Relaxed structures from a DFT study of interstitial Ni at the perfect screw dislocation in GaP (F-43m)

They can include metastable forms and reference structures, such as a clean host or a free molecule. Learned potentials proposed many of the starting structures, and made any amorphous part.

The defect in the dipole's cell (Ga288NiP288, charge -2), relaxed in r2SCAN:
577
Lattice="20.4179 -18.8984 1.9269 19.8643 18.8984 -1.9277 0 0 15.4207" pbc="T T T"
Ga 28.949 9.845 -0.928
Ga 13.3 6.618 -0.659
P 13.306 8.982 -0.728
P 26.708 9.096 -0.726
Ga 15.53 9.782 -0.579
Ga 24.452 13.043 -0.565
P 17.794 5.882 -0.489
P 24.484 5.943 -0.539
Ga 20.013 6.693 -0.468
P 20.007 9.055 -0.509
Ga 22.231 9.866 -0.543
P 15.529 12.145 -0.547
P 22.224 12.227 -0.483
Ga 17.749 12.953 -0.455
Ga 17.819 3.521 -0.35
P 17.724 15.312 -0.315
Ga 19.937 16.133 -0.279
Ga 39.141 0.381 0.023
P 19.85 18.487 -0.024
Ga 5.499 0.451 0.095
P 24.697 -3.523 0.389
Ga 13.581 -2.847 0.371
P 5.463 2.81 0.371
Ga 34.588 3.473 0.415
Ga 26.919 -2.715 0.48
Ga 28.819 0.497 0.452
P 32.363 2.653 0.582
Ga 7.681 3.613 0.614
P 11.399 -3.723 0.712
P 7.681 5.971 0.709
P 29.225 -6.684 0.817
Ga 11.357 -6.042 0.764
Ga 30.076 6.693 0.868
P 9.939 9.037 0.943
Ga 9.93 6.67 1.016
P 30.084 9.054 0.953
P 9.094 -6.696 1.091
Ga 31.448 -5.92 1.15
P 31.431 -3.535 1.235
Ga 27.821 3.673 1.235
P 27.822 6.006 1.166
Ga 12.181 9.773 1.159
Ga 25.592 9.9 1.239
P 12.244 2.678 1.272
P 14.441 5.851 1.311
P 25.595 12.263 1.316
Ga 16.663 6.651 1.416
Ga 23.363 6.734 1.394
P 16.658 9.015 1.365
P 23.362 9.095 1.369
Ga 18.881 9.822 1.42
Ga 14.407 12.927 1.369
P 4.556 -3.495 1.529
Ga 33.665 -2.813 1.519
Ga 6.776 -2.656 1.462
P 10.295 -0.541 1.506
P 25.621 2.794 1.533
Ga 14.458 3.484 1.455
P 21.143 5.921 1.467
P 18.873 12.183 1.467
Ga 21.095 12.995 1.469
P 18.953 2.739 1.614
Ga 21.16 3.56 1.604
P 21.063 15.352 1.619
P 33.534 -0.459 1.837
Ga 12.452 0.346 1.804
P 16.856 -0.443 1.915
P 23.387 -0.384 1.939
Ga 2.175 0.419 1.936
Ga 19.041 0.384 1.883
Ga 25.56 0.423 1.871
Ga 35.775 0.355 1.933
P 6.639 -0.317 1.966
P 19.219 -16.161 2.201
Ga 21.437 -15.343 2.217
P 21.337 -3.553 2.212
Ga 16.894 -2.798 2.187
P 14.689 -3.618 2.31
Ga 23.545 -2.732 2.253
P 35.731 2.702 2.293
Ga 4.358 3.58 2.311
P 21.414 -12.981 2.352
Ga 16.94 -12.253 2.397
Ga 23.639 -12.176 2.426
Ga 19.16 -9.083 2.402
P 19.151 -6.723 2.356
Ga 14.692 -5.971 2.442
Ga 21.369 -5.912 2.36
P 14.712 -13.06 2.498
P 16.935 -9.892 2.452
P 23.636 -9.811 2.455
P 25.863 -6.637 2.514
P 28.123 -3.483 2.534
Ga 25.86 -9 2.582
Ga 10.218 -2.773 2.557
P 8.821 2.936 2.581
Ga 31.219 3.52 2.632
Ga 12.463 -9.107 2.659
P 12.471 -6.758 2.679
Ga 28.105 -5.864 2.686
P 31.219 5.885 2.731
Ga 8.682 0.609 2.785
Ga 28.954 9.885 2.929
Ga 28.822 0.617 2.987
P 11.079 5.878 3.002
P 32.605 -6.769 3.071
Ga 7.973 -5.836 3.079
P 28.958 2.935 3.141
Ga 11.087 3.505 3.098
Ga 26.7 6.77 3.134
P 13.306 9.006 3.13
P 26.712 9.125 3.142
P 7.991 -3.464 3.243
Ga 30.343 -2.807 3.215
Ga 13.309 6.64 3.2
P 24.482 5.958 3.319
P 20.009 9.052 3.347
Ga 15.532 9.792 3.277
Ga 22.234 9.864 3.313
P 15.529 12.155 3.309
Ga 24.456 13.04 3.287
P 34.818 -3.61 3.424
P 15.608 2.704 3.44
Ga 24.489 3.598 3.441
P 17.795 5.879 3.368
Ga 20.014 6.691 3.388
P 22.229 12.223 3.372
Ga 17.751 12.961 3.402
Ga 3.416 -2.722 3.516
Ga 17.818 3.515 3.51
P 17.728 15.322 3.544
Ga 37.03 -2.796 3.556
P 22.279 2.78 3.556
Ga 19.945 16.14 3.582
P 13.493 -0.466 3.805
P 3.26 -0.377 3.833
P 36.963 -0.439 3.801
P 26.79 -0.324 3.798
Ga 15.691 0.352 3.782
Ga 22.307 0.426 3.834
P 19.859 18.495 3.842
P 20.13 -0.408 3.855
Ga 5.451 0.416 3.92
Ga 32.59 0.361 3.894
Ga 39.168 0.382 3.857
P 22.555 -16.124 4.124
P 18.009 -3.584 4.136
Ga 20.215 -2.764 4.109
Ga 18.091 -15.385 4.161
P 24.694 -3.501 4.239
Ga 13.535 -2.809 4.212
P 30.451 -0.554 4.223
P 5.49 2.794 4.219
P 18.068 -13.023 4.304
Ga 20.293 -12.212 4.29
P 20.285 -9.85 4.331
P 22.502 -6.678 4.312
Ga 18.03 -5.941 4.276
Ga 26.907 -2.671 4.312
Ga 34.601 3.499 4.28
P 24.756 -12.955 4.359
Ga 15.816 -9.105 4.394
Ga 22.511 -9.042 4.369
P 15.814 -6.75 4.362
Ga 24.726 -5.867 4.401
P 32.383 2.685 4.447
Ga 13.592 -12.256 4.467
Ga 26.977 -12.152 4.534
P 13.592 -9.901 4.544
P 26.979 -9.797 4.535
P 11.3 -3.502 4.541
Ga 7.7 3.67 4.495
Ga 11.319 -5.876 4.601
P 7.681 6.006 4.572
Ga 29.223 -9.069 4.75
P 29.23 -6.705 4.669
Ga 30.073 6.702 4.719
P 9.942 9.035 4.801
P 30.081 9.064 4.802
Ga 9.94 6.666 4.877
P 9.093 -6.648 4.952
Ga 31.491 -6.058 4.989
P 27.828 5.985 5.03
Ga 12.181 9.768 5.039
P 31.536 -3.735 5.054
P 12.241 2.645 5.115
Ga 27.809 3.634 5.115
Ga 25.584 9.922 5.099
P 14.439 5.844 5.165
P 16.659 9.015 5.219
P 23.362 9.096 5.228
P 25.592 12.277 5.179
Ga 14.409 12.92 5.235
Ga 6.801 -2.683 5.312
Ga 8.755 0.473 5.281
Ga 14.441 3.471 5.309
P 21.14 5.921 5.328
Ga 16.658 6.65 5.271
Ga 23.359 6.733 5.257
Ga 18.882 9.825 5.274
P 18.878 12.187 5.321
Ga 21.103 13.002 5.323
P 4.57 -3.506 5.38
Ga 33.719 -2.846 5.367
P 25.606 2.82 5.381
P 18.95 2.74 5.477
Ga 21.16 3.56 5.468
P 21.082 15.361 5.473
P 33.776 -0.488 5.697
Ga 12.325 0.278 5.686
Ga 19.015 0.382 5.746
Ga 25.638 0.469 5.671
P 6.611 -0.362 5.774
P 16.82 -0.438 5.757
P 23.448 -0.367 5.777
Ga 2.21 0.413 5.821
Ga 35.93 0.36 5.788
Ga 16.873 -2.792 6.037
P 19.225 -16.162 6.055
Ga 21.443 -15.349 6.073
P 14.667 -3.603 6.148
P 21.343 -3.542 6.072
Ga 23.553 -2.718 6.111
P 35.757 2.703 6.141
P 21.418 -12.987 6.208
P 19.152 -6.713 6.214
Ga 21.372 -5.903 6.217
Ga 4.376 3.568 6.151
Ga 16.945 -12.24 6.255
Ga 23.644 -12.184 6.285
P 16.938 -9.879 6.31
P 23.633 -9.821 6.311
Ga 19.162 -9.074 6.259
Ga 14.681 -5.955 6.288
P 14.719 -13.039 6.358
Ga 25.861 -9.028 6.44
P 25.852 -6.664 6.366
P 28.084 -3.527 6.352
P 8.813 2.716 6.363
Ga 12.455 -9.082 6.488
P 12.453 -6.728 6.486
Ga 28.086 -5.893 6.53
P 30.43 -0.574 6.507
Ga 31.189 3.517 6.487
Ga 10.24 -2.712 6.603
P 10.362 -0.407 6.607
P 31.208 5.885 6.582
Ga 28.949 9.878 6.783
Ga 30.332 -2.908 6.854
Ga 11.03 3.431 6.915
P 11.064 5.826 6.855
P 32.606 -6.775 6.965
Ga 7.967 -5.812 6.951
P 28.944 2.834 6.987
Ga 26.694 6.788 6.974
P 13.305 8.973 6.989
P 26.705 9.132 6.991
P 7.989 -3.454 7.136
Ga 13.293 6.605 7.053
Ga 15.528 9.778 7.134
P 17.79 5.88 7.224
P 24.485 5.954 7.178
Ga 20.009 6.693 7.246
P 20.008 9.056 7.204
Ga 22.233 9.871 7.17
P 15.529 12.142 7.168
P 22.231 12.232 7.23
Ga 24.461 13.053 7.152
P 34.819 -3.619 7.301
P 15.596 2.693 7.3
Ga 24.502 3.592 7.32
Ga 17.75 12.953 7.257
Ga 37.029 -2.8 7.42
Ga 3.443 -2.715 7.375
P 22.29 2.778 7.419
Ga 17.801 3.517 7.366
P 17.73 15.313 7.4
Ga 19.946 16.134 7.431
Ga 32.494 0.318 7.538
P 13.549 -0.481 7.685
P 3.378 -0.365 7.699
P 20.152 -0.399 7.715
P 26.676 -0.394 7.656
P 36.973 -0.446 7.702
Ga 15.71 0.337 7.665
Ga 22.366 0.424 7.695
Ga 39.168 0.381 7.731
Ga 28.773 0.58 7.694
P 19.873 18.489 7.684
Ga 5.626 0.441 7.829
P 22.566 -16.127 7.982
Ga 18.106 -15.374 8.017
P 18.001 -3.572 7.99
Ga 20.214 -2.756 7.967
Ga 20.298 -12.21 8.143
Ga 18.023 -5.931 8.131
P 24.696 -3.519 8.092
Ga 13.543 -2.816 8.082
P 5.49 2.793 8.082
Ga 34.587 3.471 8.116
P 18.075 -13.016 8.157
P 24.766 -12.964 8.218
P 20.287 -9.849 8.184
Ga 15.808 -9.094 8.249
Ga 22.511 -9.045 8.224
P 15.802 -6.735 8.216
P 22.5 -6.683 8.166
Ga 26.919 -2.722 8.178
Ga 13.581 -12.241 8.32
Ga 24.723 -5.88 8.254
P 32.359 2.636 8.265
Ga 7.737 3.498 8.303
Ga 26.992 -12.169 8.417
P 13.576 -9.877 8.392
P 26.986 -9.807 8.404
P 7.709 5.891 8.422
P 29.222 -6.694 8.52
Ga 11.35 -5.96 8.467
P 11.357 -3.645 8.45
Ga 29.228 -9.065 8.607
Ga 30.088 6.711 8.575
Ga 9.938 6.645 8.721
P 9.938 9.021 8.653
P 30.087 9.067 8.658
P 9.096 -6.667 8.804
Ga 31.452 -5.949 8.832
P 31.452 -3.573 8.872
Ga 27.847 3.723 8.935
P 27.829 6.043 8.868
Ga 12.173 9.777 8.87
P 12.2 2.62 8.978
P 14.424 5.83 9.025
Ga 25.583 9.891 8.963
P 25.584 12.248 9.038
Ga 16.645 6.639 9.126
Ga 23.357 6.729 9.111
P 16.65 9.006 9.078
P 23.355 9.088 9.084
Ga 18.873 9.817 9.13
Ga 14.396 12.929 9.078
Ga 33.677 -2.814 9.212
Ga 6.826 -2.63 9.201
P 25.662 2.817 9.245
Ga 14.407 3.451 9.16
P 21.136 5.916 9.182
P 18.867 12.179 9.179
Ga 21.09 12.993 9.179
P 4.588 -3.485 9.251
P 18.94 2.736 9.329
Ga 21.152 3.555 9.322
P 21.06 15.35 9.332
P 10.173 -0.676 9.521
P 33.551 -0.464 9.515
Ga 12.286 0.249 9.524
P 16.809 -0.44 9.646
Ga 2.211 0.411 9.636
Ga 19.01 0.38 9.61
Ga 35.786 0.352 9.621
Ga 25.718 0.457 9.612
P 23.507 -0.365 9.676
P 6.723 -0.303 9.769
P 19.229 -16.161 9.912
Ga 21.449 -15.345 9.928
P 21.359 -3.54 9.922
Ga 16.876 -2.793 9.904
P 14.669 -3.602 10.025
Ga 23.578 -2.722 9.976
P 35.726 2.7 9.997
Ga 4.378 3.57 10.021
P 21.418 -12.984 10.062
Ga 16.939 -12.249 10.105
Ga 23.645 -12.186 10.135
Ga 19.16 -9.076 10.11
P 19.154 -6.714 10.063
Ga 21.376 -5.902 10.07
P 14.71 -13.057 10.198
P 16.935 -9.885 10.157
P 23.636 -9.82 10.164
P 25.859 -6.654 10.221
Ga 14.682 -5.953 10.158
P 28.104 -3.509 10.224
Ga 29.078 0.679 10.159
Ga 25.862 -9.016 10.292
Ga 31.245 3.528 10.328
Ga 12.462 -9.085 10.365
P 12.459 -6.737 10.382
Ga 28.095 -5.881 10.389
Ga 10.225 -2.756 10.445
P 8.826 2.847 10.355
P 31.232 5.889 10.432
Ga 28.95 9.854 10.643
P 11.076 5.857 10.72
P 32.591 -6.759 10.783
Ga 7.957 -5.853 10.8
Ga 30.337 -2.853 10.798
Ga 8.8 0.542 10.844
P 28.996 2.919 10.792
Ga 11.069 3.476 10.8
P 13.296 9.008 10.844
Ga 13.299 6.636 10.909
Ga 26.709 6.739 10.86
P 26.71 9.096 10.86
P 7.979 -3.502 10.999
P 24.483 5.948 11.031
Ga 15.523 9.792 10.987
Ga 22.224 9.856 11.025
P 15.516 12.156 11.02
Ga 24.443 13.028 11
P 34.801 -3.607 11.135
P 17.78 5.867 11.078
Ga 20.001 6.683 11.098
P 20 9.045 11.057
P 22.217 12.215 11.083
Ga 17.739 12.96 11.111
Ga 3.416 -2.725 11.222
P 15.573 2.681 11.151
Ga 17.79 3.502 11.219
Ga 24.502 3.59 11.154
Ga 37.016 -2.796 11.263
P 22.29 2.775 11.264
P 17.71 15.321 11.254
Ga 19.927 16.138 11.288
P 30.478 -0.592 11.434
P 36.944 -0.439 11.509
Ga 15.614 0.329 11.525
Ga 22.35 0.42 11.541
P 19.824 18.493 11.549
P 13.387 -0.48 11.592
P 3.255 -0.38 11.557
P 20.158 -0.409 11.553
P 27.041 -0.319 11.63
Ga 5.446 0.414 11.641
Ga 32.586 0.351 11.594
Ga 39.154 0.381 11.556
P 22.571 -16.129 11.833
P 18.017 -3.584 11.841
Ga 20.224 -2.764 11.817
Ga 18.087 -15.385 11.866
P 5.488 2.792 11.948
P 18.066 -13.023 12.01
Ga 20.292 -12.212 11.996
P 20.285 -9.848 12.037
P 22.509 -6.674 12.019
Ga 18.034 -5.94 11.985
P 24.732 -3.496 11.953
Ga 13.53 -2.815 11.95
Ga 34.589 3.487 11.991
P 24.764 -12.964 12.068
Ga 15.819 -9.104 12.103
Ga 22.512 -9.04 12.074
P 15.816 -6.749 12.068
Ga 24.735 -5.863 12.108
Ga 26.966 -2.677 12.056
Ga 13.601 -12.253 12.171
Ga 26.994 -12.183 12.231
P 13.595 -9.901 12.245
P 26.986 -9.819 12.24
P 32.37 2.673 12.158
Ga 7.699 3.669 12.215
Ga 11.322 -5.95 12.35
P 11.322 -3.601 12.33
P 7.68 6.005 12.293
P 29.225 -6.704 12.378
Ga 30.075 6.668 12.431
Ga 29.223 -9.069 12.454
P 9.939 9.043 12.512
P 30.081 9.03 12.513
Ga 9.937 6.674 12.581
P 9.084 -6.687 12.665
Ga 31.477 -6.014 12.698
P 31.488 -3.683 12.747
P 27.846 5.899 12.738
Ga 12.173 9.792 12.748
Ga 27.846 3.517 12.848
Ga 25.579 9.893 12.81
Ni 29.016 -0.09 12.885
P 12.207 2.618 12.868
P 14.425 5.828 12.876
P 16.65 9.007 12.928
P 23.353 9.083 12.937
P 25.575 12.247 12.889
Ga 14.398 12.93 12.947
Ga 6.777 -2.711 13.015
Ga 14.427 3.451 13.026
P 21.135 5.916 13.033
Ga 16.648 6.639 12.981
Ga 23.356 6.723 12.965
Ga 18.874 9.818 12.983
P 18.868 12.181 13.028
Ga 21.091 12.995 13.031
P 4.547 -3.516 13.1
Ga 33.683 -2.836 13.073
P 25.613 2.794 13.092
P 18.946 2.735 13.175
Ga 21.157 3.556 13.168
P 21.059 15.355 13.181
Ga 8.649 0.562 13.34
P 16.833 -0.452 13.448
P 33.722 -0.482 13.433
Ga 19.02 0.378 13.432
Ga 25.694 0.449 13.411
P 6.525 -0.39 13.547
P 23.486 -0.377 13.489
Ga 2.166 0.417 13.519
Ga 35.89 0.35 13.5
Ga 12.334 0.288 13.572
Ga 16.889 -2.804 13.748
P 19.22 -16.163 13.759
Ga 21.44 -15.35 13.774
P 21.355 -3.546 13.777
Ga 23.57 -2.728 13.819
P 21.416 -12.988 13.912
P 19.157 -6.718 13.921
Ga 21.378 -5.907 13.925
P 14.685 -3.625 13.859
P 35.747 2.698 13.853
Ga 4.357 3.584 13.861
Ga 16.942 -12.247 13.964
Ga 23.641 -12.182 13.985
P 16.938 -9.886 14.017
P 23.631 -9.82 14.016
Ga 19.163 -9.078 13.967
Ga 14.689 -5.979 14.003
P 14.715 -13.048 14.065
Ga 25.86 -9.028 14.136
P 25.854 -6.666 14.072
P 28.097 -3.537 14.09
Ga 12.463 -9.132 14.207
P 12.471 -6.787 14.213
Ga 28.087 -5.895 14.246
P 8.796 2.801 14.164
Ga 31.163 3.483 14.222
Ga 10.203 -2.899 14.325
P 31.2 5.857 14.299
P 30.368 -0.544 14.525
Ga 30.333 -2.867 14.604
P 10.275 -0.565 14.623
P 11.062 5.859 14.572
P 32.587 -6.743 14.682
Ga 7.949 -5.874 14.655
Ga 11.035 3.485 14.651
Ga 26.706 6.741 14.675
P 7.946 -3.517 14.842
P 28.95 2.706 14.765
P 34.793 -3.609 15.012
P 15.613 2.698 15.008
Ga 24.497 3.583 15.025
Ga 37.008 -2.799 15.131
Ga 3.411 -2.716 15.078
P 22.282 2.774 15.116
Ga 32.448 0.338 15.307
P 13.631 -0.497 15.42
P 3.291 -0.367 15.409
P 20.141 -0.409 15.396
P 26.696 -0.386 15.434
P 36.944 -0.445 15.418
Ga 15.783 0.351 15.361
Ga 22.336 0.418 15.369
P 22.552 -16.122 15.69
Ga 18.097 -15.379 15.724
P 18.01 -3.586 15.696
Ga 20.217 -2.764 15.668
Ga 18.03 -5.945 15.84
P 18.072 -13.021 15.867
P 24.756 -12.95 15.925
Ga 20.296 -12.213 15.85
P 20.286 -9.852 15.894
Ga 22.51 -9.046 15.931
P 15.811 -6.756 15.926
P 22.5 -6.685 15.877
Ga 13.577 -12.27 16.036
Ga 15.809 -9.114 15.96
Ga 24.724 -5.882 15.963
Ga 26.973 -12.133 16.114
P 13.58 -9.908 16.112
P 26.98 -9.78 16.107
Ga 29.228 -9.053 16.318
